DFT results

Compound & System & Theory & Remark & Energy change on adsorption of the intact molecule (negative if bound) [eV] \\
\hline
TiN(111) with a full monolayer of O at the next-layer N lattice sites and 1/3 ML H bonded to O & (benzene)(1,3-cyclohexadiene)ruthenium adsorbed, cell footprint 0.93 nm² & rev-vdW-DF2//r²SCAN+rVV10 & not checked against measurements & -0.82 \\